{"formula": "a-SiO2 with a surface OH coverage of 4.1 per nm²", "case": "reaction RuCpEt(CO)2 → Ru(C5H5)Et(CO)* + CO (RuCpEt(CO)2 = dicarbonyl(cyclopentadienyl)(ethyl)ruthenium) at a full inhibitor layer of (dimethylamino)trimethylsilane (bound by SiMe3(NMe2) + H* → SiC3H9* + C2H7N; 2.8 per nm²), less one molecule per cell,, 1.45 nm² cell, gas at 10 Pa", "xc": "transition-state theory on r²SCAN+rVV10", "remark": "not checked against measurements; one patch of a glass that a learned potential made; the slab has a lower form; with estimated vibrations", "log10 of the prefactor of the reaction from the adsorbed state in s⁻¹ (250 °C)": 13.1, "log10 of the rate constant of the reaction from the adsorbed state in s⁻¹ (250 °C)": -9.3}
{"formula": "Ru (0001), bare", "case": "reaction [C6H6N]* + AlMe3 → Me* + [C6H6N]AlMe2* (AlMe3 = trimethylaluminium) at a full inhibitor layer of aniline (bound by aniline → C6H6N* + ½ H2; 1.9 per nm²), 1.57 nm² cell, gas at 10 Pa", "xc": "transition-state theory on r²SCAN+rVV10", "remark": "not checked against measurements; a higher saddle may lie on the way; from a constrained structure, not a true saddle; with estimated vibrations", "log10 of the prefactor of the reaction from the adsorbed state in s⁻¹ (250 °C)": 13.1, "log10 of the rate constant of the reaction from the adsorbed state in s⁻¹ (250 °C)": 8.8}